Simulation summary

## Tb4Fe2O9 (P2_1/c)
r²SCAN results
shear modulus μ: 58 GPa
tensile modulus: 150 GPa